Simulation summary

| compound | system | functional | remark | shortest F–Ta bond length to the surface [angstrom] | d_max(F–Ta) to the surface [angstrom] | height above the topmost non-hydrogen atom of the adsorbate-free surface [angstrom] |
|---|---|---|---|---|---|---|
| clean (110) surface of tantalum | F atom (bonded to 3 Ta of the surface) of reacted SiF4 (split into F3Si (on Ta) and F (on Ta)), surface concentration Γ = 0.81 nm⁻² | r2SCAN+rVV10 | other products may be lower | 2.22 | 2.25 | 1.4 |